- VMn2Ge (P4/mmm), +2.4% biaxial strain in the (100) plane: PBEsol+DMFT maximum dynamically screened moment of a d shell in the paramagnetic state 0.611 Bohr magnetons, largest equal-time local magnetic moment of any d shell 2.014 Bohr magnetons, quasiparticle mass renormalization 1.718